{"formula": "orthorhombic NaHCN₂", "sg": "Pbcm", "case": "neutral antisite N on the C sublattice, supercell size: 40 atoms, reference: pure elements", "xc": "GGA-PBEsol", "E_f [eV]": 2.08}
{"formula": "cubic AgBC₄P₄", "sg": "P4̄3m", "xc": "TPSS", "ΔHf [eV/atom]": 0.87}
{"formula": "MgY2", "sg": "P4/mmm", "case": "Zr substituting for Y (13-fold site), 1 in 16", "xc": "optB88-vdW", "remark": "doubtful: it includes the strain energy of another functional's geometry", "substitutional energy [eV]": 0.45}
{"formula": "CuZnAs", "sg": "P63mc", "xc": "GGA-PBEsol", "elastic tensor component C33 [GPa]": 99.65, "elastic tensor component C44 [GPa]": 17.27, "ν (Hill average)": 0.344, "longitudinal sound speed in the polycrystalline material [km s⁻¹]": 4.302, "S-wave velocity of the polycrystalline material [km s⁻¹]": 2.099, "Debye temperature (elastic) [K]": 270.6}
{"formula": "orthorhombic MnFe₆CoB₄", "sg": "Cmm2", "case": "neutral C interstitial, supercell size: 36 atoms, reference: pure elements", "xc": "r²SCAN", "E_f [eV]": 2.98}
{"formula": "hexagonal ZrNiAl", "sg": "P6̄2m", "case": "Au on the Ni site (6-fold site), doped with 11.1% gold", "xc": "r²SCAN", "N(E) within ~0.4 eV of EF [states/eV per atom]": 0.503}
{"formula": "tetragonal Sc₂PtPd", "sg": "P4/mmm", "case": "neutral vacancy on the Pd sublattice, 32-atom supercell", "xc": "optB88-vdW", "N(E) within ~0.4 eV of EF [states/eV per atom]": 0.721}
{"formula": "cubic Rb₂IrF₆", "sg": "Fm3̄m", "case": "neutral vacancy on the Rb sublattice, 36-atom supercell", "xc": "GGA-PBEsol", "remark": "doubtful: the average over energy may be far from the value at the Fermi level itself, and can even change the other way", "N(E) within ~0.4 eV of EF [states/eV per atom]": 0.529, "spin polarization near the Fermi level [%]": -80.04}
{"formula": "trigonal Pd₇Ag₂(101̄1) surface", "sg": "P3̄1m", "case": "10.6 Å thick layer", "xc": "HSE", "work function φ [eV]": 4.74}
{"formula": "RhZnSb", "sg": "F-43m", "xc": "PET-OMat-S (machine-learned potential)", "polycrystalline shear modulus in the Voigt-Reuss-Hill approximation [GPa]": 14.40, "Hill Young's modulus EH [GPa]": 41.38, "elastic tensor component C11 [GPa]": 120.8, "elastic tensor component C12 [GPa]": 104.4, "elastic tensor component C44 [GPa]": 20.97, "ν (Hill average)": 0.437}
{"formula": "orthorhombic In₂GaP₂Sb(010) surface", "sg": "Imm2", "case": "12.5 Å thick layer", "xc": "GGA-PBEsol", "VBM depth below vacuum [eV]": 4.62}
{"formula": "tetragonal Ba₄Mg₄PbGe₃", "sg": "I4mm", "xc": "PET-OMAD-S (machine-learned potential)", "S-wave velocity of the polycrystalline material [km s⁻¹]": 2.008, "Debye temperature (elastic) [K]": 215.1}